1. Mn$_2$Co$_2$NiRhAl$_2$ (P$\bar{4}$m2): r²SCAN quadrupole coupling size (Ni) 0.234 MHz, highest NQR line (Ni) 0.117 MHz, field gradient Vzz (Al) 0.61 ×10²¹ V/m², field gradient's asymmetry (Al) 0.83, quadrupole coupling size (Al) 2.15 MHz, highest NQR line (Al) 0.583 MHz
2. TiNbMnRh (P4mm): r²SCAN quadrupole coupling size (Nb) 10.8 MHz, highest NQR line (Nb) 1.80 MHz, field gradient Vzz (Mn) 0.22 ×10²¹ V/m², field gradient's asymmetry (Mn) 0.00, quadrupole coupling size (Mn) 1.76 MHz, highest NQR line (Mn) 0.529 MHz
3. MnTaO4 (P2/c): r²SCAN+U quadrupole coupling size (Ta) 1521 MHz, highest NQR line (Ta) 321 MHz
4. TiPd$_9$Sb$_2$ (P4/mmm): r²SCAN quadrupole coupling size (Sb) 27.0 MHz, highest NQR line (Sb) 8.10 MHz
5. SrMgRh (I4/mmm): r²SCAN quadrupole coupling size (Mg) 11.3 MHz, highest NQR line (Mg) 3.08 MHz, field gradient Vzz (Rh) -5.26 ×10²¹ V/m², field gradient's asymmetry (Rh) 0.00
6. TlAgTcCl$_6$ (P$\bar{3}$1c): r²SCAN+rVV10 quadrupole coupling size (Tc) 0.462 MHz, highest NQR line (Tc) 0.071 MHz, field gradient Vzz (Cl) 14.3 ×10²¹ V/m², field gradient's asymmetry (Cl) 0.38, quadrupole coupling size (Cl) 28.2 MHz, highest NQR line (Cl) 14.4 MHz
7. NaCu$_2$ZrCl$_8$ (P$\bar{1}$): r²SCAN+U+rVV10 quadrupole coupling size (Cu) 46.1 MHz, highest NQR line (Cu) 24.0 MHz, field gradient Vzz (Zr) -7.07 ×10²¹ V/m², field gradient's asymmetry (Zr) 0.54, quadrupole coupling size (Zr) 30.1 MHz, highest NQR line (Zr) 8.59 MHz
8. Cs2TiI5Br (I4mm): r²SCAN+rVV10 quadrupole coupling size (Ti) 6.91 MHz, highest NQR line (Ti) 1.48 MHz, field gradient Vzz (Br) 15.9 ×10²¹ V/m², field gradient's asymmetry (Br) 0.00, quadrupole coupling size (Br) 119 MHz, highest NQR line (Br) 59.3 MHz
9. BaSrMnTe3 (Pnma): r²SCAN+rVV10 quadrupole coupling size (Sr) 12.0 MHz, highest NQR line (Sr) 1.97 MHz, field gradient Vzz (Mn) -0.75 ×10²¹ V/m², field gradient's asymmetry (Mn) 0.61, quadrupole coupling size (Mn) 5.95 MHz, highest NQR line (Mn) 1.68 MHz
10. Na$_2$Sr$_3$ZrO$_6$ (C2/m): r²SCAN quadrupole coupling size (Zr) 4.38 MHz, highest NQR line (Zr) 1.25 MHz
11. NiRh$_3$As$_2$ (Ibam): r²SCAN quadrupole coupling size (As) 55.9 MHz, highest NQR line (As) 28.3 MHz
12. Zr$_6$AlO (R$\bar{3}$): r²SCAN quadrupole coupling size (Al) 3.28 MHz, highest NQR line (Al) 0.985 MHz, field gradient Vzz (O) 0.81 ×10²¹ V/m², field gradient's asymmetry (O) 0.00, quadrupole coupling size (O) 0.499 MHz, highest NQR line (O) 0.150 MHz
13. ScB$_9$N (R$\bar{3}$m): r²SCAN quadrupole coupling size (N) 2.31 MHz, highest NQR line (N) 1.74 MHz
14. SrCa(SO$_4$)$_2$ (P$\bar{3}$m1): r²SCAN quadrupole coupling size (Ca) 2.71 MHz, highest NQR line (Ca) 0.582 MHz, field gradient Vzz (S) -1.44 ×10²¹ V/m², field gradient's asymmetry (S) 0.00, quadrupole coupling size (S) 2.41 MHz, highest NQR line (S) 1.20 MHz
15. La4SbAsSe2 (P2/m): r²SCAN+rVV10 quadrupole coupling size (As) 8.50 MHz, highest NQR line (As) 4.25 MHz
16. Cu2CoSiS4 (I-42m): r²SCAN quadrupole coupling size (Co) 50.4 MHz, highest NQR line (Co) 10.8 MHz, field gradient Vzz (Si) 0.25 ×10²¹ V/m², field gradient's asymmetry (Si) 0.04, field gradient Vzz (S) 9.93 ×10²¹ V/m², field gradient's asymmetry (S) 0.28
17. Bi$_2$CuMnO$_6$ (C2/m): r²SCAN+U quadrupole coupling size (Cu) 46.8 MHz, highest NQR line (Cu) 23.4 MHz, field gradient Vzz (Mn) -4.35 ×10²¹ V/m², field gradient's asymmetry (Mn) 0.31, quadrupole coupling size (Mn) 34.7 MHz, highest NQR line (Mn) 10.2 MHz
18. CaReO$_4$ (Pbcn): r²SCAN quadrupole coupling size (Re) 476 MHz, highest NQR line (Re) 126 MHz
19. SrScSi$_4$ (Pbam): r²SCAN quadrupole coupling size (Sc) 4.33 MHz, highest NQR line (Sc) 0.927 MHz
20. LaInTeO$_6$ (P$\bar{3}$1c): r²SCAN quadrupole coupling size (O) 6.24 MHz, highest NQR line (O) 1.76 MHz
21. Li$_2$BaSrAsP (P3m1): r²SCAN quadrupole coupling size (Sr) 5.55 MHz, highest NQR line (Sr) 0.925 MHz, field gradient Vzz (As) 2.96 ×10²¹ V/m², field gradient's asymmetry (As) 0.00, quadrupole coupling size (As) 22.3 MHz, highest NQR line (As) 11.1 MHz
22. LuNiSi$_3$ (Cmmm): r²SCAN quadrupole coupling size (Ni) 7.86 MHz, highest NQR line (Ni) 3.93 MHz
23. BaCaTiO$_4$ (P2$_1$/m): r²SCAN quadrupole coupling size (Ca) 2.06 MHz, highest NQR line (Ca) 0.437 MHz, field gradient Vzz (Ti) -4.13 ×10²¹ V/m², field gradient's asymmetry (Ti) 0.79, quadrupole coupling size (Ti) 24.6 MHz, highest NQR line (Ti) 4.93 MHz
24. (C$_2$H$_6$OS)(CH$_2$Cl$_2$) (P$\bar{1}$): r²SCAN+rVV10 quadrupole coupling size (S) 33.3 MHz, highest NQR line (S) 16.9 MHz